{"formula": "ordered CsI₀.₅Br₀.₅", "sg": "I4/mmm, #139", "case": "sulfur at the bromine position, doped at 1 in 8, biaxially strained by -0.8% in the (001) plane", "xc": "DFT (PBEsol)", "substitution energy [eV]": 3.24}
{"formula": "MgZn2O3", "sg": "Cm", "case": "La substituting for Mg (site 1 of 2), 1 in 6", "xc": "DFT (PBEsol)", "substitution energy [eV]": -0.12}
{"formula": "rhombohedral alite (tricalcium silicate)", "case": "sulfur at the oxygen position (site 1 of 9), substitution level 1/15", "xc": "PBE+D3(BJ)", "remark": "doubtful: it includes the strain energy of another functional's geometry", "substitution energy [eV]": 3.20}
{"formula": "ordered Ga₀.₅In₀.₅P", "sg": "C2/m, #12", "case": "selenium at the phosphorus position, substitution level 1/18", "xc": "DFT-LDA", "remark": "doubtful: it includes the strain energy of another functional's geometry", "substitution energy [eV]": -0.96}
{"formula": "SrAg₄SbBi", "sg": "R3m, #160", "case": "mercury at the silver position (next to 9 Ag, 1 Bi, 3 Sb and 1 Sr), substitution level 1/16", "xc": "PET-MAD-S 1.6 (machine-learned potential)", "substitution energy [eV]": 0.49}
{"formula": "MgSc₄CdAl₂", "sg": "R3̄m, #166", "case": "silver at the magnesium position, substitution level 1/4", "xc": "PET-MAD-S 1.6 (machine-learned potential)", "substitution energy [eV]": -0.37}
{"formula": "In₆PAs₃Sb₂", "sg": "P3m1, #156", "case": "cadmium at the indium position (site 1 of 6), substitution level 1/18", "xc": "PET-OMat-S (machine-learned potential)", "substitution energy [eV]": 0.43}
{"formula": "Ga₅As₄Bi", "sg": "Cm, #8", "case": "phosphorus at the arsenic position (site 2 of 2), substitution level 1/12", "xc": "PET-OMAD-S (machine-learned potential)", "substitution energy [eV]": -0.11}
{"formula": "thallium(I) hexafluorophosphate", "sg": "R3̄m, #166", "case": "cadmium at the thallium position, biaxially strained by -1% in the ordered crystal's own (0001) plane, 1 out of 4", "xc": "PET-OMat-S (machine-learned potential)", "substitution energy [eV]": 2.11}
{"formula": "TiAu₄", "sg": "C2/m, #12", "case": "manganese at the titanium position, substitution level 1/6", "xc": "PET-OMat-S (machine-learned potential)", "substitution energy [eV]": 0.98}
{"formula": "ordered GeS₀.₅Se₁.₅", "sg": "P3m1, #156", "case": "phosphorus at the selenium position (site 1 of 3), substitution level 1/12", "xc": "PET-OMat-S (machine-learned potential)", "remark": "doubtful: it includes the strain energy of another functional's geometry", "substitution energy [eV]": 1.24}
{"formula": "hexagonal zinc sulphide", "case": "aluminum at the zinc position, substitution level 1/18", "xc": "r2SCAN meta-GGA", "substitution energy [eV]": 1.37}
{"formula": "PbSnSSe", "sg": "R3m, #160", "case": "antimony at the lead position, substitution level 1/7", "xc": "vdW-DF2", "remark": "doubtful: it includes the strain energy of another functional's geometry", "substitution energy [eV]": 1.82}
{"formula": "La₃Ag₄Sn₄", "sg": "C2/m, #12", "case": "barium at the lanthanum position (6-fold site), substitution level 1/9", "xc": "r2SCAN meta-GGA", "remark": "doubtful: it includes the strain energy of another functional's geometry", "substitution energy [eV]": 0.80}
{"formula": "Ti₄AlC₂Sb", "sg": "P6̄m2, #187", "case": "tin at the aluminum position, substitution level 1/4", "xc": "PET-OMat-S (machine-learned potential)", "substitution energy [eV]": -0.46}
{"formula": "ScGeSbTe₄", "sg": "R3m, #160", "case": "mercury at the antimony position, substitution level 1/4", "xc": "r²SCAN+rVV10", "substitution energy [eV]": -0.16}
{"formula": "TiNbAl₆", "sg": "P4/mmm, #123", "case": "tin at the aluminum position (next to 8 Al and 4 Nb), substitution level 1/24", "xc": "DFT (PBEsol)", "substitution energy [eV]": 0.90}
{"formula": "TaNbO5", "sg": "P2/m", "case": "V substituting for Ta, 1 in 4", "xc": "rSCAN", "remark": "doubtful: it includes the strain energy of another functional's geometry", "substitution energy [eV]": 2.99}
{"formula": "ordered Sn₀.₂Si₀.₈C", "sg": "P3m1, #156", "case": "gallium at the silicon position (site 3 of 4), substitution level 1/12", "xc": "DFT (PBEsol)", "substitution energy [eV]": 2.00}
{"formula": "TiSiC2", "sg": "P3m1", "case": "Ta substituting for Ti (site 2 of 3), 1 in 9", "xc": "DFT-LDA", "remark": "doubtful: it includes the strain energy of another functional's geometry", "substitution energy [eV]": 0.77}
{"formula": "ordered Sn₀.₇₅Ge₀.₂₅O₂", "sg": "Pmmm, #47", "case": "fluorine at the oxygen position (site 1 of 4), substitution level 1/16", "xc": "r2SCAN meta-GGA", "substitution energy [eV]": 0.35}
{"formula": "ordered Ge₀.₅Si₀.₅O₂", "sg": "Cmmm, #65", "case": "bismuth at the silicon position, substitution level 1/4", "xc": "PBE+D3", "substitution energy [eV]": 7.52}
{"formula": "tantalum diselenide", "sg": "P6₃/mmc, #194", "case": "phosphorus at the selenium position, substitution level 1/16", "xc": "optB88-vdW", "remark": "doubtful: it includes the strain energy of another functional's geometry", "substitution energy [eV]": 1.29}
{"formula": "WSSe", "sg": "P3m1", "case": "As substituting for S (site 1 of 4), 1 in 16", "xc": "PET-OMAD-S+D3(BJ) (machine-learned potential)", "substitution energy [eV]": 1.71}
{"formula": "VMoN₂", "sg": "P3̄m1, #164", "case": "titanium at the molybdenum position (site 2 of 2), substitution level 1/8", "xc": "DFT (PBE)", "substitution energy [eV]": -2.35}
{"formula": "Li₅TlIn", "sg": "R3m, #160", "case": "cadmium at the thallium position, substitution level 1/4", "xc": "MACE-MPA-0 (machine-learned potential)", "substitution energy [eV]": 0.16}
{"formula": "AgCu₇O₄", "sg": "P2/m, #10", "case": "nitrogen at the oxygen position (4-fold site), substitution level 1/8", "xc": "MACE-MPA-0 (machine-learned potential)", "substitution energy [eV]": 2.71}
{"formula": "ordered Si₀.₅Ge₀.₅", "sg": "R3̄m, #166", "case": "tin at the germanium position (next to 4 Ge), substitution level 1/16", "xc": "r2SCAN meta-GGA", "substitution energy [eV]": 0.52}
{"formula": "1T-titanium diselenide", "case": "bismuth at the titanium position, substitution level 1/9", "xc": "r²SCAN+rVV10", "substitution energy [eV]": 4.00}
{"formula": "ordered In₁.₅Ga₀.₅O₃", "sg": "R3, #146", "case": "germanium at the indium position (site 3 of 3), substitution level 1/12", "xc": "AM05", "remark": "doubtful: it includes the strain energy of another functional's geometry", "substitution energy [eV]": 0.72}
{"formula": "aluminum nitride", "case": "germanium at the nitrogen position, doped at 1 in 24, biaxially strained by +2.4% in the (0001) plane", "xc": "r²SCAN+D3(BJ)-ATM", "substitution energy [eV]": 8.10}
{"formula": "pyrargyrite (Ag3SbS3)", "sg": "R3c", "case": "As substituting for Sb, 1 in 6", "xc": "r2SCAN meta-GGA", "substitution energy [eV]": 0.30}